DFT results

- Rb2Se3 in Cmc21, element: Se: r²SCAN, initial state alone mean initial-state estimate of the Se 3d5/2 binding energy 53.08 eV, range of the initial-state estimates of Se 3d5/2 over the sites 1.49 eV